Crystal & System & Method & Remark & C_Q(¹¹⁵In) [MHz] \\
\hline
amorphous InGaZnO4 of low density (5.53 g/cm³) & In atom (bonded to 6 O at 2.11 to 2.23 Å), defect-free, quenched sample 3 & HSE06 on r2SCAN geometries & such values missed their lab check, which had only other elements; a learned potential made the glass & 207 \\